{"formula": "L12 PuPd3", "case": "(111) face, 7.0 Å film", "xc": "MACE-MPA-0 (machine-learned potential)", "surface energy γ [J/m2]": 1.2}
{"formula": "CuBi3O6", "sg": "P2/m", "case": "(110) face, 12.6 Å film", "xc": "optB86b-vdW", "remark": "doubtful: it includes the strain energy of another functional's geometry", "surface energy γ [J/m2]": 0.6}